Ba8In3 (P-1) was studied in r²SCAN, where its average volume per atom equals 46.5 A^3/atom.
Na₆BaI₈ (Fm-3m, no. 225) was studied in r2SCAN+rVV10 shifted to the HSE06 gap, where its static index of refraction (electronic only) equals 1.87, its optical dielectric constant equals 3.50, its refractive index at 589 nm equals 1.93, its Abbe number Vd equals 24, its optical absorption edge at 1 μm⁻¹ (direct transitions only) equals 4.66 eV and its calculated E_onset − Eg equals 0.02 eV.
C₁₃H₂₁Cl₂Ir (P-1, no. 2) was studied in HSE06, where its calculated band gap equals 3.84 eV.
Hf2TiIn (I4/mmm) was studied in r²SCAN, where its average volume per atom equals 20.6 A^3/atom.
SrLa₂Fe₂O₇ (I4mm, no. 107) was studied in r2SCAN+U, where its average volume per atom equals 13.0 A^3/atom.
Within r²SCAN, AlZr4S8 (F-43m) is found to have an average volume per atom of 21.7 A^3/atom.
Li3Cu2HP4O14 (P-1) was studied in r2SCAN+U, where its H–O nearest-neighbor distance equals 1.19 Å, its P–O nearest-neighbor distance equals 1.50 Å, its Li–O nearest-neighbor distance equals 1.90 Å and its Cu–O nearest-neighbor distance equals 1.93 Å.
Within r²SCAN, Zr6CoRh2 (Amm2) is found to have a Zr–Co nearest-neighbor distance of 2.55 Å and a Zr–Rh nearest-neighbor distance of 2.59 Å.
Within r²SCAN, Gd3Pd7P4 (C2/m) is found to have a Bader volume averaged over Gd sites of 16.0 Å3, a Bader volume averaged over Pd sites of 17.1 Å3 and a Bader volume averaged over P sites of 17.1 Å3.
Li₅WBr₈ (Cmmm, no. 65) was studied in r2SCAN+U, where its magnitude of ms(W) with SOC equals 2.08 Bohr magnetons.
MnZrTaO₆ (P4₂nm, no. 102) was studied in r2SCAN+U, where its Bader volume averaged over Mn sites equals 7.9 Å3, its Bader volume averaged over Zr sites equals 10.1 Å3, its Bader volume averaged over Ta sites equals 9.1 Å3 and its Bader volume averaged over O sites equals 13.1 Å3.
Within r2SCAN + SOC, AcNbON₂ (P4mm, no. 99) is found to have a r2SCAN Eg w/ SOC of 0.26 eV.